monoclinic Ag₂CO₃ (001) (9.8 Å thick layer) was studied in HSE06@PBE, where its ionization potential equals 7.3 eV.

Within DFT (r2SCAN), Y₂TaNbO₈ (No. 3) is found to have a volume of 12 Å³/atom.

Ti₄TaNb₂Al₉ (No. 47) was studied in DFT-LDA, where its density of states within about 0.4 eV of the Fermi level equals 0.622 states/eV per atom.

Neutral W(Mo) (site 2 of 2) in Zr₃WMo₂N₆ (No. 1) (36-site supercell) was studied in DFT (r2SCAN), where its mean outward shift of the defect site's first shell of neighbours equals -0.026 Å and its largest shift of a host atom equals 0.033 Å.

Within DFT-LDA, a sheet of As2S3 (P21/c) (2 layers) is found to have an electron affinity of 4.3 eV.

Within DFT (PBEsol), Ni₂PdSb₄ (001) (No. 12) (5.3 Å thick layer) is found to have a mean distance to the nearest neighbour of 2.574 Å, a distance between the film's outermost nuclei of 3.493 Å and a shortest distance between two atoms of 2.540 Å.

Nb₂Cd₃Sb₃P (No. 160) was studied in DFT (PBEsol) (remark: doubtful: the cell and its end members may not have kept one structure), where its energy of mixing from Nb2Cd3P4 and Nb2Cd3Sb4 in the P-43m structure equals -27.01 meV/atom.

Within DFT (r2SCAN), neutral Va(Ga) (site 1 of 2) in Ga₂In₃As₅ (No. 8) (vs. pure elements, 40 atoms/cell) (remark: doubtful) is found to have a formation energy of 3.5 eV.